Computed values

At the DFT (PBEsol) level, AuCu3-type ScIn3 (space group Pm-3m) (remark: doubtful) shows a density of states N(E) averaged over approximately E_F ± 0.2 eV of 0.515 states/eV per atom and a ⟨v_F⟩ of 5.750 10⁵ m/s.